formula, case, functional, mercury–nitrogen bond distance for the ammine ligand [Å]
[Hg(NH3)6]²⁺ complex in water, "octahedral, spin multiplicity 1", B3LYP-D4/C-PCM with no outer waters, 2.472